Calculated properties

PbTiCl6 [#146] / PET-OMat-S+D3(BJ) (machine-learned potential) / elastic tensor component C44: 6.50 GPa / ν_VRH: 0.312
Zn2SnSiO6 [#146], ε_biax = -2.4% in the (0001) plane / rigid-ion Morse (force field) / average volume per atom: 9.8 Å3/atom